Simulation summary

Cd<sub>3</sub>HgZnS<sub>5</sub> [R3m, no. 160], (11-20) surface plane, 6.1 Å film; HSE06; valence band maximum below the vacuum level: 6.39 eV
ZrGeSeTe<sub>3</sub> [Cmc2<sub>1</sub>, no. 36], atomically thin sheet, 1 layer; LDA; valence band maximum below the vacuum level: 5.04 eV
ordered Cd<sub>0.5</sub>Hg<sub>0.5</sub>Te [I-42d, no. 122], (110) surface plane, 13.8 Å film; PBEsol; valence band maximum below the vacuum level: 5.03 eV
AlGa2N3 [Cmc21], (100) surface, 14.2 Å film; r2SCAN; valence band maximum below the vacuum level: 6.15 eV
Be<sub>2</sub>HgZnSe<sub>4</sub> [Cm, no. 8], (010) surface plane, 7.7 Å film; r2SCAN; valence band maximum below the vacuum level: 6.03 eV
W<sub>2</sub>Mo<sub>3</sub>S<sub>6</sub>Se<sub>4</sub> [Cm, no. 8], atomically thin sheet, 1 layer; optB88-vdW; valence band maximum below the vacuum level: 5.78 eV
K<sub>2</sub>TlCl<sub>3</sub> [Immm, no. 71], (001) surface plane, 6.7 Å film; PBEsol; valence band maximum below the vacuum level: 4.75 eV
SnZnSeTe [P63mc], sheet, 2 layers; LDA (remark: doubtful); valence band maximum below the vacuum level: 6.15 eV
CaSb<sub>2</sub>F<sub>12</sub>, atomically thin sheet; HISS; valence band maximum below the vacuum level: 13.49 eV
AuGaSe2 [Pna21], (100) surface, 10.1 Å film; r2SCAN (remark: doubtful: this method may have relaxed the cell to another structure than the given one); valence band maximum below the vacuum level: 5.62 eV
CdGeN2, (010) film, about 14 Å thick (on the ordered crystal's own axes); vdW-DF3-opt2; valence band maximum below the vacuum level: 6.09 eV
LaAgF<sub>4</sub> [P4/mmm, no. 123], (101) surface plane, 13.2 Å film; SG4; valence band maximum below the vacuum level: 6.10 eV
CdTe [P4<sub>2</sub>/mnm, no. 136], (001) surface plane, 11.5 Å film; HSE06; valence band maximum below the vacuum level: 5.72 eV [measured: CdTe (F-43m): ionisation energy = 5.9 eV (sum of gap and electron affinity)]
MgAgCl<sub>3</sub> [R-3, no. 148], (11-20) surface plane, 9.7 Å film; r2SCAN+D4; valence band maximum below the vacuum level: 7.21 eV
HfTeSe4 [C2/m], sheet, 2 layers; rVV10; valence band maximum below the vacuum level: 5.70 eV
Cd<sub>2</sub>OSe [Cmc2<sub>1</sub>, no. 36], (110) surface plane, 3.6 Å film; HSEsol (remark: doubtful: this k-mesh is coarse for a metal); valence band maximum below the vacuum level: 6.54 eV